Within DFT-HSE06, Ba3Ge2 (space group P43212) is found to have a calculated band gap of 0.9 eV.
Within rev-vdW-DF2, ordered SnS0.25Se0.5Te0.25 (space group Pm) is found to have a hole mass (harmonic mean over directions) of 0.437 m_e.
FePt3 (space group Pm-3m) (lattice parameters set to Ni3Fe values) was studied in DFT-PBE, where its density of states within about 0.2 eV of the Fermi level equals 1.084 states/eV per atom, its shear modulus (Hill average) equals 269.4 GPa, its Young's modulus (Hill average) equals 727.1 GPa, its elastic constant C11 equals 1026 GPa, its elastic constant C12 equals 696.3 GPa and its elastic constant C44 equals 374.5 GPa.
ordered In0.2Al0.8Sb (space group R3m) was studied in DFT-r2SCAN, where its volume equals 31 Å³/atom.
Al4TaTi (space group Imma) was studied in SevenNet-0 (machine-learned potential), where its shear modulus (Hill average) equals 24.98 GPa and its Young's modulus (Hill average) equals 69.78 GPa.
Within DFT-r2SCAN, InCu2ScO4 (space group P-3m1) ((0001) biaxial strain, ε = -1.5%) is found to have a volume of 13 Å³/atom.
Within LAK, SnPb2S2Te (space group I4mm) (remark: doubtful: it includes the strain energy of another functional's geometry) is found to have a formation energy of -0.5 eV/atom.
Pd2Ni2GeSi3 (space group Pm) (+0.5% biaxial strain in the (001) plane) was studied in BLYP, where its density of states within about 0.2 eV of the Fermi level equals 0.315 states/eV per atom.
Within DFT-PBEsol, Li3AgSe2 (space group R-3m) (remark: without LO-TO splitting) is found to have a highest zone-center phonon of 444 cm-1.
Within DFT-r2SCAN, BiLi2AsO6 (space group P4/m) is found to have a density of 5.992 g/cm³, a mean distance to the nearest neighbour of 1.966 Å, a lattice constant a of 5.257 Å, a lattice constant c of 3.948 Å and a mean distance from the As site to its 6 nearest neighbours of 1.865 Å.
AlGa2In3P6 (space group Cm) (lattice parameters set to In3Ga2AlAs6 values) was studied in DFT-PBE, where its calculated band gap equals 0.2 eV.
Within DFT (LDA), Cu3Pt2Co3 (space group P4mm) ((001) biaxial strain, ε = -2%) is found to have a density of states within about 0.2 eV of the Fermi level of 0.884 states/eV per atom, a spin polarisation near the Fermi level of -51.02 % and a largest spin moment on one atom of 1.606 μB.